First-principles data

Formula; Symmetry; System; Functional; Remark; Result
TiCoSi; P-62m, hexagonal; (10-10) surface, 5.2 Å thick layer; DFT (PBEsol); -; density of states within about 0.2 eV of the Fermi level 1.206 states/eV per atom
Tl4H3F; -; 2D sheet; DFT (PBE); -; formation energy -0.15 eV/atom
Ga2Al5As5Sb2; Cm, monoclinic; substitutional zinc impurity at the aluminum site (site 1 of 5), sublattice concentration 1/15; PBEsol+D3(BJ); doubtful: it includes the strain energy of another functional's geometry; substitution energy 0.84 eV
Sc5InN6; Cmmm, orthorhombic; -; B3LYP; -; "calculated widest gap near the Fermi level 1.857 eV; calculated gap between filled and empty levels 1.857 eV"
TaNbMoP3; R3; As substituting for P, 1 in 12; PET-OMat-S (machine-learned potential); -; substitution energy 0.87 eV
GeSi5P8; Pm; -; DFT (PBE); -; mean distance from P to its 3 nearest neighbours 2.281 Å
BN; P-6m2; sheet, 3 layers; optB88-vdW; -; ionization energy 6.04 eV
TiSiO4; Pmn21, orthorhombic; (010) surface, 9.0 Å thick layer; HSEsol; -; calculated smallest direct gap 4.757 eV
ordered In0.5Ga0.25Al0.25P; Cm, monoclinic; substitutional silicon impurity at the indium site (site 1 of 2), with 12.5% silicon and -2% equibiaxial strain parallel to (001) in the ordered crystal's frame; DFT (PBEsol); -; "lattice constant a 13.00 Å; lattice constant b 3.918 Å; lattice constant c 7.004 Å; mean distance from the doped site to its 4 nearest neighbours 2.289 Å; change in volume per atom -0.706 %"
Al3BN4; P-42m, tetragonal; (001) biaxial strain, ε∥ = +2.4%; AM05; -; "calculated widest gap near the Fermi level 2.935 eV; calculated gap between filled and empty levels 2.935 eV"
MgCdZn4O6; P2/m; neutral Mg-on-Zn antisite (site 2 of 2), 24-atom cell; DFT (PBEsol); -; "calculated widest gap near the Fermi level 0.855 eV; calculated gap between filled and empty levels 0.855 eV"
ordered ZnS0.8Se0.2; R3m, rhombohedral; -; SevenNet-l3i5+D3(BJ) (machine-learned potential); -; bulk modulus 74 GPa